SrCuAs in P-6m2, (11-20) surface, 4.2 Å film
functional: vdW-DF2
ionization potential: 3.46 eV

RbLi2F3 in I4/mmm, (100) surface, 9.6 Å film
functional: DFT-PBEsol
ionization potential: 6.85 eV

low cristobalite (silica), (001) surface, 10.6 Å thick
functional: DFT-r2SCAN
ionization potential: 8.37 eV
lab value: SiO2 (amorphous): ionisation energy = 9.4 eV

Br1 Cl1 Pb1 in No. 62, (110) surface, 3.9 Å thick
functional: DFT-r2SCAN
ionization potential: 7.15 eV

Al1 As1 In1 P1 in No. 8, (010) surface, 8.2 Å thick
functional: DFT-r2SCAN
ionization potential: 5.59 eV

NaN3 (sodium azide) in No. 166, (10-10) surface, 7.4 Å thick
functional: DFT (LDA)
ionization potential: 4.33 eV

Sr2Nb2O7 in C2/m, (110) surface, 16.9 Å film
functional: DFT-r2SCAN
ionization potential: 6.45 eV

Ge3 S2 Se3 Sn2 in No. 8, (010) surface, 5.9 Å thick
functional: DFT-HSE06
ionization potential: 4.76 eV